SrCuP (P63/mmc), neutral Cu-on-P antisite, 24-atom cell, from the pure elements by GGA-PBEsol => formation enthalpy 3.16 eV
cubic Laves phase NbCr₂, neutral chromium-on-niobium antisite defect (Cr_Nb), Nb-rich environment, 24 atoms per supercell by GGA-PBE => formation enthalpy 1.14 eV
Ge₃C (P2/m), neutral vacant carbon site (Va_C), Ge-rich environment, 32 atoms per supercell by SevenNet-l3i5 (machine-learned potential) (remark: doubtful: it relaxed to a cell whose proportions differ from the given one's by over 8%) => formation enthalpy 0.28 eV
tin silicide Sn₃Si₂ (R-3m), neutral vacant silicon site (Va_Si) (next to 4 Sn), Sn-rich environment, 30 atoms per supercell by GGA-PBEsol => formation enthalpy 0.66 eV
indium gallium phosphide InGa₂P₃ (I-4m2), neutral vacant gallium site (Va_Ga), 30-atom host supercell, chemical potentials taken from the elemental phases by r2SCAN meta-GGA => formation enthalpy 4.91 eV
NbVO4 (I41md), neutral Nb vacancy, 36-atom cell, from the pure elements by GGA-PBEsol (remark: doubtful) => formation enthalpy 4.43 eV
barium calcium ruthenium oxide Ba₃CaRu₂O₉ (P-3m1), neutral vacant ruthenium site (Va_Ru), 30-atom host supercell, chemical potentials taken from the elemental phases by GGA-PBE (remark: doubtful: it includes the strain energy of another functional's geometry) => formation enthalpy 7.42 eV
Nb₄CP₃ (P3m1), neutral vacant niobium site (Va_Nb) (site 7 of 8), 48-atom host supercell, chemical potentials taken from the elemental phases by MACE-MPA-0 (machine-learned potential) => formation enthalpy 2.14 eV
B₄AlNSb₄ (Cm), neutral aluminum-on-boron antisite defect (Al_B) (site 3 of 4), 30-atom host supercell, chemical potentials taken from the elemental phases by r2SCAN meta-GGA => formation enthalpy 1.16 eV
scandium indium nitride ScInN₂ (R-3m), neutral lithium interstitial defect (Liᵢ), biaxially strained by +1.6% in the (0001) plane ({111} in cubic notation), cell of 28 atoms, elemental reference states by GGA-PBE (remark: doubtful: it includes the strain energy of another functional's geometry) => formation enthalpy 3.13 eV
zincblende AlAs, neutral aluminum self-interstitial (Alᵢ), As-rich environment, 32 atoms per supercell by PBEsol+D3(BJ) (remark: doubtful: it includes the strain energy of another functional's geometry) => formation enthalpy 4.18 eV
scandium vanadium boride ScVB₄ (Pmmm), neutral vacant boron site (Va_B) (site 1 of 2), 24-atom host supercell, chemical potentials taken from the elemental phases by GGA-PBE => formation enthalpy 3.25 eV
lithium magnesium manganese oxide Li₂MgMn₃O₈ (R-3m), neutral vacant lithium site (Va_Li), 56-atom host supercell, chemical potentials taken from the elemental phases by GGA-PBE => formation enthalpy 4.59 eV
C₅Si (P3m1), neutral vacant carbon site (Va_C) (site 1 of 5), Si-rich limit, 54-atom supercell under +0.75% (0001) biaxial strain ({111} of the parent cubic lattice) by r2SCAN meta-GGA (remark: doubtful: it includes the strain energy of another functional's geometry) => formation enthalpy 1.13 eV
indium gallium oxide In₃GaO₆ (R3), neutral gallium-on-indium antisite defect (Ga_In) (site 1 of 3), 40-atom host supercell, chemical potentials taken from the elemental phases by DFT-LDA (remark: doubtful: it includes the strain energy of another functional's geometry) => formation enthalpy -0.26 eV
indium gallium aluminum nitride In₄GaAlN₆ (P3m1), neutral vacant nitrogen site (Va_N) (site 4 of 6), 36-atom host supercell, chemical potentials taken from the elemental phases by SevenNet-0 (machine-learned potential) => formation enthalpy 1.82 eV
TiTaAl₄ intermetallic (Imma), neutral vacant titanium site (Va_Ti), 24-atom host supercell, chemical potentials taken from the elemental phases by GGA-PBEsol => formation enthalpy 1.84 eV
BaAgBi intermetallic (P6₃/mmc), neutral vacant barium site (Va_Ba), 24-atom host supercell, chemical potentials taken from the elemental phases by GGA-PBE (remark: doubtful: it includes the strain energy of another functional's geometry) => formation enthalpy 3.50 eV
Si₂GeSn (P3m1), neutral silicon-on-tin antisite defect (Si_Sn), 36-atom host supercell, chemical potentials taken from the elemental phases by RPBE => formation enthalpy -0.27 eV
SiSn (P3m1), neutral Sn vacancy (next to 4 Sn), 24-atom cell, Si-rich by PET-MAD-S 1.6 (machine-learned potential) => formation enthalpy 1.01 eV
TiNbCN (R3m), neutral Nb vacancy, 28-atom cell, from the pure elements by PET-MAD-S 1.6 (machine-learned potential) => formation enthalpy 3.39 eV
platinum palladium selenide PtPdSe₄ (P2/m), neutral vacant platinum site (Va_Pt), 24-atom host supercell, chemical potentials taken from the elemental phases by PET-OMAD-S (machine-learned potential) (remark: doubtful: it includes the strain energy of another functional's geometry) => formation enthalpy 2.57 eV
C11b FeAl₂, neutral oxygen interstitial defect (Oᵢ), 27-atom host supercell, chemical potentials taken from the elemental phases by MS2 (remark: doubtful: it includes the strain energy of another functional's geometry) => formation enthalpy -0.68 eV
Ti₃Co₃GeSi₂ (P31m), neutral germanium-on-silicon antisite defect (Ge_Si), 27-atom host supercell, chemical potentials taken from the elemental phases by GGA-PBE => formation enthalpy 0.55 eV
WSiC₂ (P3m1), neutral vacant carbon site (Va_C) (next to 4 W), 32-atom host supercell, chemical potentials taken from the elemental phases by rSCAN (remark: doubtful: it includes the strain energy of another functional's geometry) => formation enthalpy 0.06 eV
titanium tungsten carbide Ti₇WC₄ (R3m), neutral vacant carbon site (Va_C) (next to 5 Ti and 1 W), 24-atom host supercell, chemical potentials taken from the elemental phases by r2SCAN meta-GGA => formation enthalpy 2.97 eV
Nb₂CN (Imma), neutral vacant carbon site (Va_C) (site 2 of 2), 32-atom host supercell, chemical potentials taken from the elemental phases by GGA-PBEsol => formation enthalpy -0.02 eV
YbTlSSe (R3m), neutral S-on-Se antisite, 28-atom cell, from the pure elements by GGA-PBEsol (remark: doubtful) => formation enthalpy -0.22 eV
GeSi5N8 (R-3m), neutral N vacancy (next to 4 Si), 28-atom cell, from the pure elements by GGA-PBE => formation enthalpy 4.91 eV
GeSi₃O₈ (Pmmm), neutral vacant oxygen site (Va_O) (site 4 of 4), 36-atom host supercell, chemical potentials taken from the elemental phases by SevenNet-0 (machine-learned potential) => formation enthalpy 6.80 eV
Lu2IrAgBi2 (R3m), neutral Bi vacancy (4-fold site), 24-atom cell, from the pure elements by GGA-PBE => formation enthalpy 2.80 eV
YRuBi intermetallic (F-43m), neutral vacant bismuth site (Va_Bi), 24-atom host supercell, chemical potentials taken from the elemental phases by GGA-PBE => formation enthalpy 2.87 eV